Calculated properties

[DD-r²SCAN] Si-I, Ag_Si–H_i center, μ_tot(q = 0) = 2 μB, μ_tot(q = -1) = 1 μB (remark: the spin is unsure; such values missed their lab check): emission linewidth at 0 K for electron capture by the 0 charge state = 0.09 eV, emission linewidth at 0 K for hole capture by the -1 charge state = 0.11 eV